Simulation summary

hexagonal boron nitride, N_B center, at the measured lattice, charge -1, spin 1/2, about Cs symmetry, nucleus: N with 2 B at 1.38 Å, 2.19 Å from the atom with the most spin by PBEsol on HSE06 geometries (remark: a lower, rearranged state exists) => ¹⁴N Fermi contact hyperfine constant 48.2 MHz, dipolar hyperfine coupling T of ¹⁴N (A∥ = A_iso + 2T) 9.91 MHz, local spin population from Voronoi analysis 0.200 electrons
wurtzite GaN (P63mc), Li on Ga's site next to Sc on Ga's site, charge -1, spin 1/2, about C1 symmetry, nucleus: N with 3 Ga at 1.94 to 1.95 Å and 1 Li at 2.36 Å, with the most spin by PBEsol on HSE06 geometries => ¹⁴N Fermi contact hyperfine constant 16.1 MHz, dipolar hyperfine coupling T of ¹⁴N (A∥ = A_iso + 2T) 24.0 MHz, ¹⁴N nuclear quadrupole coupling constant 1.96 MHz, local spin population from Voronoi analysis 0.522 electrons
sinoite (disilicon dinitride oxide), Al_Si–Al_Si pair, charge 0, spin 1, about C1 symmetry, nucleus: N with 1 Si at 1.73 Å and 2 Al at 1.86 to 1.87 Å, with the most spin by DD-PBE0 on HSE06 geometries => ¹⁴N Fermi contact hyperfine constant 12.5 MHz, dipolar hyperfine coupling T of ¹⁴N (A∥ = A_iso + 2T) 19.4 MHz, ¹⁴N nuclear quadrupole coupling constant 5.63 MHz, local spin population from Voronoi analysis 0.860 electrons
beta-trisilicon tetranitride, C_Si–Ti_Si pair, charge +1, spin 1/2, about C1 symmetry, nucleus: N with 3 Si at 1.73 Å, 2.8 Å from the atom with the most spin by DD-PBE0 on HSE06 geometries => ¹⁴N Fermi contact hyperfine constant 1.52 MHz, dipolar hyperfine coupling T of ¹⁴N (A∥ = A_iso + 2T) 1.18 MHz, ¹⁴N nuclear quadrupole coupling constant -2.31 MHz, local spin population from Voronoi analysis 0.017 electrons